With LDA, we obtain for SrSO3 (space group P21/m) a hole conductivity effective mass (directional harmonic mean) of 1.998 m0.